First-principles data

We ran r²SCAN on an O atom (bonded to 3 Ga; 3.15 Å from the defect) at interstitial H (charge -1; as H on metal; nearest metals Ga at 1.5 Å, Zn at 2.2 Å, Ga at 2.7 Å, Ga at 3.2 Å and Zn at 3.7 Å) in gallium zinc oxide (amorphous, 2 Ga per 1 Zn) (remark: such values missed their lab check; a learned potential made the glass; usually not the lowest form at this charge) and found that its oxygen-17 quadrupolar coupling C_Q is 5.91 MHz and its quadrupole asymmetry parameter η is 0.11.

When an O atom (bonded to 2 Ga and 1 Zn; 3.28 Å from the defect) at interstitial H (charge -1; as a hydroxyl; nearest metals Ga at 2.5 Å, Zn at 2.6 Å, Ga at 2.7 Å, Zn at 2.8 Å and Ga at 3.0 Å) in gallium zinc oxide (amorphous, 5 Ga per 1 Zn) is calculated with LAK on r2SCAN geometries (remark: such values missed their lab check; a learned potential made the glass; metals trap two of the electrons), the oxygen-17 quadrupolar coupling C_Q is 5.33 MHz.

We ran r²SCAN on an O atom (bonded to 3 In; 3.04 Å from the defect) at an O vacancy (charge 0; the missing O was bonded to 3 In; nearest metals In at 1.7 Å, In at 2.1 Å, In at 3.4 Å, In at 3.6 Å and In at 3.8 Å) in amorphous In-Zn oxide (In:Zn = 2:1) (remark: such values missed their lab check; a learned potential made the glass; it may ionize in a larger cell) and found that its oxygen-17 quadrupolar coupling C_Q is 5.48 MHz and its quadrupole asymmetry parameter η is 0.44.

We ran HSE06 on r2SCAN geometries on an O atom (bonded to 2 In and 1 Ga; 3.84 Å from the defect) at an O vacancy (charge 0; the missing O was bonded to 4 In; nearest metals In at 1.8 Å, In at 1.9 Å, In at 2.4 Å, In at 2.5 Å and Ga at 3.5 Å) in indium gallium oxide (amorphous, 2 In per 1 Ga) (remark: such values missed their lab check; a learned potential made the glass) and found that its oxygen-17 quadrupolar coupling C_Q is 4.92 MHz.

We ran r²SCAN on an O atom (bonded to 1 In and 2 Ga; 3.74 Å from the defect) at interstitial H (charge +1; as a hydroxyl; nearest metals Ga at 2.4 Å, Ga at 2.6 Å, Ga at 2.9 Å, Ga at 2.9 Å and In at 3.1 Å) in indium gallium oxide (amorphous, 1 In per 5 Ga) (remark: such values missed their lab check; a learned potential made the glass; includes a lasting rearrangement of the glass) and found that its oxygen-17 quadrupolar coupling C_Q is 4.80 MHz and its quadrupole asymmetry parameter η is 0.30.